DFT (PBEsol) predicts that KSrBi (P4/nmm) has a Voigt–Reuss–Hill shear modulus of 5.99 GPa, a modulus of elasticity (Hill average) of 15.85 GPa, an elastic stiffness constant C11 of 27.46 GPa, an elastic stiffness constant C12 of 2.77 GPa and an elastic stiffness constant C13 of 12.12 GPa.
SevenNet-l3i5 (machine-learned potential) predicts that CrCo₂PtN (P4/mmm) has a Voigt–Reuss–Hill shear modulus of 77.73 GPa, a modulus of elasticity (Hill average) of 211.3 GPa, an elastic stiffness constant C11 of 349.1 GPa, an elastic stiffness constant C12 of 216.7 GPa, an elastic stiffness constant C13 of 154.3 GPa and an elastic stiffness constant C33 of 517.6 GPa.